ZrTi3VN5 in I4mm, (110) surface, 6.5 Å film by DFT-r2SCAN => electronic density of states near the Fermi level (within about 0.2 eV) 0.343 states/eV per atom, largest local magnetic moment (spin contribution) 1.369 μB